First-principles data

Na3OI (Pm-3m) by r2SCAN meta-GGA => volume 20.3 Å³ per atom
In3Se2S2 (C2/m), biaxial ε∥ = -3%, (001) plane by HSE06 hybrid DFT => volume 23.1 Å³ per atom
Li2RuZnC6N6 (Fm-3m) by DFT (PBEsol) => volume 18.2 Å³ per atom
Zr2Pt2GaSb (I-42d), uniaxially strained by +1.6% along [110] by DFT (PBEsol) => volume 20.5 Å³ per atom